| crystal | system | theory | remark | Al 2p3/2 BE (vs. E_vac of the adsorbate-free surface, one-point calibration to experiment) [eV] |
|---|---|---|---|---|
| amorphous Al2O3 surface at a coverage of 7.2 OH per nm² | surface Al atom (bonded to 5 O, and to O of the adsorbate; 1.9 Å below the adsorbate-free surface's top heavy atom) beside intact adsorbed Si(OEt)4, areal coverage of 0.45 per square nanometer | r2SCAN ΔSCF on r2SCAN+rVV10 geometries | its lab check passed, but had no case like this; one small patch, and a learned potential made the glass; the surface is metastable, as it has a lower form; its calibration, in a metal, may not carry over | 79.96 |